* InGaZnO4 in a low-density amorphous state at 5.24 g/cm³, O atom (bonded to 1 Ga and 3 Zn; 3.07 Å from the defect) at an O vacancy holding two H (charge +2; as one H on metal and a hydroxyl; the missing O was bonded to 2 In and 2 Zn; nearest metals Zn at 1.9 Å, Zn at 2.0 Å, In at 2.3 Å, In at 2.7 Å and Ga at 3.5 Å): HSE06 on r2SCAN geometries (remark: such values missed their lab check; a learned potential made the glass; the sign means little, as η is near 1) nuclear quadrupole coupling constant C_Q of ¹⁷O 3.14 MHz
* NH3/GaAs(100)-(2×2), As dimers with one H apiece, molecular adsorption, coverage 0.78 nm⁻²: HSE06-D3//r2SCAN+rVV10 (remark: not checked against measurements) energy of adsorption, negative when adsorption is favorable -0.36 eV
* a-In-Ga-Zn-O (In:Ga:Zn = 2:1:3) containing an O_i defect, at a site where it rests at charge 0 as a peroxide ion, with O bonded to Zn at 1.95 Å, Zn at 1.97 Å, Zn at 2.43 Å, and O bonded to Zn at 1.95 Å, In at 2.22 Å, Fermi level at the conduction band minimum, against ½O2: HISS (remark: a learned potential made the glass; not checked against measurements, and a related check on crystals missed; one site in one model) formation energy in charge state 0 0.68 eV, formation energy in charge state -2 -1.24 eV
* clean TiN(100) surface, C atom (bonded to O and W; one of 5 alike) of intact adsorbed W(CO)6, adsorbate coverage of 0.86 per nm²: r2SCAN on r2SCAN+rVV10 geometries (remark: a charge-transfer final state, so the main line may lie higher) C Bader charge (core-hole state, incl. hole charge) 0.22 e, increase in the adsorbate's Bader electron population with the core hole (an overestimate of the charge transfer) 1.03
* the gas-phase dissociative electron attachment e⁻ + TaBr5 → TaBr4⁻ + Br: PBE0-D3(BJ)//ωB97X-D3(BJ) (remark: not checked against measurements) reaction threshold energy from thermochemistry at 0 K 0.82 eV
* gaseous SeCl(OEt)⁻, doublet, anion of: chloro(ethoxo)selenium: ωB97X-D3(BJ) Hirshfeld partial charge on selenium -0.06 e, Hirshfeld partial charge on chlorine -0.62 e, net charge on the OC2H5 ligand from Hirshfeld population analysis -0.32 e, Hirshfeld atomic spin population of selenium 0.75, Hirshfeld atomic spin population of chlorine 0.09, Hirshfeld spin population of the ethoxide ligand 0.16
* (0001)-oriented wurtzite Al0.67Sc0.33N between short-circuited titanium-terminated TiN(111) electrodes, film thickness 10 cation layers, ordered zigzag chains of the minor cation, B1-TiN constrained to the film's in-plane lattice, abrupt junctions, one domain, polarization away from the junction considered: r2SCAN+rVV10 (remark: not checked against measurements; the electrode is strained by up to 5.6%) Sc(film)–Ti(electrode) contacts per unit interface area 14.5 per nm², d_min(Sc_film–Ti_electrode) 2.69 Å, avg. contact length, film Sc to electrode Ti 3.18 Å
* the fcc Al(111) / C11b WSi2(110) junction, listed from the bottom up, matched at 7:3 surface cells, strained by up to 2.6%, each crystal's close-packed rows turned from the last one's by 19°: GGA-PBEsol (remark: the same calculation in r2SCAN missed its lab check; an idealized interface) W_ad of the Al/WSi2 interface with Al below 2.66 J/m^2
* thermally activated (plasma-free) ALD of Al3Ti on Al3Ti(110) with Al termination, half-cycles in the order TiI4, Al(CH3)3, doses: 10 Pa for 2 s then 100 Pa for 10 s, with 5 s purges: a mean-field microkinetic model on r2SCAN+rVV10//rev-vdW-DF2 (worse than guessing on published processes) (remark: this model missed its lab check; saturation is unsure, as dense layers rebuild the surface; no growth of Al3Ti, with solid TiC favoured; that may be false, as this functional puts deposition too far uphill; not yet steady; the outcome rests on a by-product's vapour pressure, which is very unsure) net Al atom uptake per ALD cycle at 200 °C 0.0052 atoms/nm², net Ti atom uptake per ALD cycle at 200 °C 0.00 atoms/nm²
* polar orthorhombic (Pca21) ZrO2 with Mn on 3.12% of the cation sites and compensating vacancies on 1.56% of the O sites, stress-free, one quasi-random Zr31MnO63 cell, uniform polarization reversal with the polar and spacer layers swapping roles: DFT-LDA (remark: not checked against measurements) ferroelectric switching barrier 39.9 meV per formula unit, energy of the switched state relative to the initial state, with the dopant sites unchanged 19.7 meV per formula unit, spontaneous polarisation along c, taken as half the switched charge 53.0 μC/cm2
* c-In2O3, F_i, charge state -1: HSE06 hybrid DFT on-site force constant of F along the softest direction 5.0 eV/Å², on-site IFC of F (intermediate axis) 11.3 eV/Å², on-site force constant of F along the stiffest direction 11.3 eV/Å²
* silanol-terminated SiO2 (α-cristobalite, (101) face) with 4.9 single ≡Si–OH sites per nm², C atom (in C10H24MoN3; bonded to N and 3 C; one of 2 alike) of the adsorbed product of the step O-H* + Mo(NtBu)2(NMe2)2 → O-Mo(NtBu)2(NMe2)* + HNMe2, adsorbate coverage of 0.61 per nm²: r2SCAN+rVV10 (remark: the product may have lower forms) bond length d(C-N) 1.45 Å, C-C bond distance 1.53 Å, height above the topmost non-hydrogen atom of the adsorbate-free surface 2.6 Å